formula  symmetry  case  functional  lattice thermal conductivity within one 100 nm grain (a) [W/(m K)]  lattice thermal conductivity within one 100 nm grain (b) [W/(m K)]  lattice thermal conductivity within one 100 nm grain (c) [W/(m K)]
CrAuS4  P2/m  temp. 600 K  DFT-r2SCAN  3.2  15  3.9
Ba2ScGaO5  Imma  at 600 K  DFT-r2SCAN  1.9  1.4  1.5